DFT results

Ta14NbRu (Cmmm)
functional: r²SCAN
formation energy: -0.08 eV/atom

Sr<sub>2</sub>Pt<sub>4</sub>Ga<sub>3</sub>Ge (P-4m2)
functional: r²SCAN
interband ε2 (3 eV): 6.4
interband ε2 (5 eV): 5.1